Task: estimate the r2SCAN+SOC result for the InZn₂La₄(101̄1) surface (space group R3̄m) (8.9 Å thick).
Answer: D(E) averaged from about 0.2 eV below to about 0.2 eV above EF 0.855 states/eV per atom

Task: estimate the GGA-PBEsol result for the MoTi₃C₄(112̄0) surface (space group R3̄m) (4.6 Å thick).
Answer: γ_surf 3.71 J m⁻²